Calculated properties

We ran r2SCAN on a (110)-oriented Ti2MoMn3 surface (P4/mmm) (4.2 Å film) (remark: doubtful) and found that its work function is 4.3 eV.
We ran HSE06 on the neutral point defect V_Si (site 4 of 8) in Zr3Ti4NiSi8 (Pm) (32-atom cell) and found that its density of states within about 0.4 eV of the Fermi level is 0.427 states/eV per atom.
We ran HSE06 on a (110) film of Y4AgAl3 (about 10 Å thick, with Cd for the outermost Al) and found that its density of states within about 0.2 eV of the Fermi level is 0.638 states/eV per atom.
We ran HSE06 on the (110) surface of RaTe (Fm-3m) (12.6 Å film) and found that its computed smallest direct gap is 2.038 eV.
When Sb6Se2Te7 (Cm) is calculated with SevenNet-0+D3(BJ) (machine-learned potential), the shear modulus (Hill average) is 12.07 GPa, the Young's modulus (Hill average) is 33.14 GPa and the Poisson's ratio (Hill average) is 0.373.
We ran PBEsol on the neutral point defect H_i in SrTcO3 (Imma) (30-atom cell) and found that its density of states within about 0.4 eV of the Fermi level is 0.584 states/eV per atom.
We ran HSE06 on a (001)-oriented Ni6AuZn5 surface (P2/m) (18.7 Å film) and found that its computed band gap is 0.0 eV.
We ran PBEsol on ordered In0.6Ga0.4As0.2Sb0.8 (Cm) and found that its formation energy is -0.1 eV per atom.
When a (001)-oriented Mg5ZnGa6 surface (Immm) (12.7 Å film) is calculated with PBEsol (remark: doubtful), the density of states within about 0.2 eV of the Fermi level is 0.364 states/eV per atom.
When a neutral B interstitial in MoSi (P4/nmm) (32-atom cell) is calculated with r2SCAN, the density of states within about 0.4 eV of the Fermi level is 0.351 states/eV per atom.
When the neutral point defect Sn_Hf in HfSnS2Te2 (P-3m1) (24-atom cell) is calculated with r2SCAN+D3(BJ), the density of states within about 0.4 eV of the Fermi level is 0.217 states/eV per atom.
When a (010)-oriented ordered LaGa0.5Al2.5 surface (Amm2) (9.9 Å film) is calculated with r2SCAN, the work function is 3.5 eV.
We ran r2SCAN+D3(BJ) on HfRh3Ge2 (P6_3/mmc) and found that its density of states within about 0.4 eV of the Fermi level is 0.299 states/eV per atom.
When a (101)-oriented Sc5RhAg4 surface (P4/mmm) (13.0 Å film) is calculated with HSE06, the computed band gap is 0.0 eV.
When a (110)-oriented BaZn surface (Pm-3m) (11.3 Å film) is calculated with r2SCAN, the mean distance to the nearest neighbour is 3.363 Å, the distance between the film's outermost nuclei is 8.770 Å and the shortest distance between two atoms is 3.342 Å.
We ran MACE-MPA-0 (machine-learned potential) on TiAlBr2Cl4 (P-1) and found that its formation energy is -1.4 eV per atom.
When the point defect Te_Se (site 3 of 5) in ordered Cd0.6Hg0.4Se (Cm) (1 in 15) is calculated with PBEsol, the substitution energy is 0.4 eV.
We ran r2SCAN on the neutral point defect V_Sn (site 3 of 6) in ordered Sn0.6Ge0.3Si0.1 (Cm) (30-atom cell, from the pure elements) and found that its formation energy is 1.5 eV.
When a neutral Se-on-Te antisite in Ta4CuTe4Se4 (F-43m) (52-atom cell) is calculated with r2SCAN, the density of states within about 0.4 eV of the Fermi level is 0.681 states/eV per atom.
When the point defect W_Ta in La2TaIr3Si4 (P-4m2) (1 in 4) is calculated with PBEsol, the density of states within about 0.4 eV of the Fermi level is 0.614 states/eV per atom.
When Nb15ReRh16 (I4/mmm) is calculated with optB88-vdW, the density of states within about 0.4 eV of the Fermi level is 0.809 states/eV per atom.
When Hg3S2Se (Cc) is calculated with PBEsol, the formation energy is -0.2 eV per atom.
We ran PBEsol on the (110) surface of Mn2Fe2PdNi3 (P4/mmm) (7.5 Å film) and found that its density of states within about 0.2 eV of the Fermi level is 0.871 states/eV per atom, its spin polarisation near the Fermi level is -39.77 % and its largest spin moment on one atom is 3.829 μB.
We ran vdW-DF3-opt2 on Sr2CuGe2 (C2/m) and found that its density of states within about 0.2 eV of the Fermi level is 0.502 states/eV per atom.
We ran r2SCAN+D3(BJ)-ATM on the point defect I_Te in WC-type zirconium monotelluride (1 in 18) and found that its density of states within about 0.4 eV of the Fermi level is 0.327 states/eV per atom.
We ran HSE03 on a (100)-oriented ordered In0.8Al0.2P0.8As0.2 surface (I-4m2) (4.1 Å film) and found that its computed smallest direct gap is 2.139 eV.
When a (010)-oriented potassium zirconium fluoride surface (C2/c) (11.4 Å film) is calculated with HSE06, the electron affinity is 0.7 eV.
When the point defect Sb_Se (site 1 of 2) in Pb7S2Se3Te2 (P-1) (1 in 6) is calculated with r2SCAN+rVV10, the substitution energy is 2.0 eV.
We ran r2SCAN on Si substituting for Sn in stannite Cu2HgSnSe4 (I-42m) (1 in 5) and found that its substitution energy is 0.0 eV.
We ran LDA on Mg2NbSb3 (Cmcm) and found that its volume is 23 Å³ per atom.
We ran PBEsol on Mn4ZnN3 (P63/mmc) and found that its density of states within about 0.4 eV of the Fermi level is 0.608 states/eV per atom, its spin polarisation near the Fermi level is -20.54 % and its largest spin moment on one atom is 2.251 μB.
When ordered Sr0.5Ca0.5Mg2Pt (Pm) is calculated with r2SCAN+SOC, the density of states within about 0.4 eV of the Fermi level is 0.498 states/eV per atom.